DFT results

Task: estimate the PET-OMat-S (machine-learned potential) result for cubic H3 In1 Sr1 (space group #221).
Answer: lowest ω_opt(Γ) (< 0 if imaginary) -310.9 cm-1